First-principles data

Compound & Symmetry & System & Method & Magnetic moment per atom [Bohr magnetons per atom] \\
\hline
MnNi$_3$Ga & No. 15 & (010)-oriented surface, film 12.9 angstroms in thickness & r²SCAN & 1.0 \\